Q: What does r2SCAN give for La2MgZn3Ga4 in P-4m2?
A: The real part of the dielectric constant at a wavelength of 633 nm is -2.5 and the imaginary part of the relative permittivity at 633 nm is 25.

Q: What does r2SCAN shifted to the HSE06 gap give for PbScO2F in P4mm?
A: The direct absorption edge (α = 1 μm⁻¹) is 3.84 eV, the calculated energy difference ΔE (absorption onset minus band gap) is 0.20 eV, the direct absorption edge (α = 10 μm⁻¹) is 4.88 eV, the α_dir(589 nm) is 0.00 per μm and the ideal PCE at 0.5 μm absorber thickness (direct transitions only) is 0.2 %.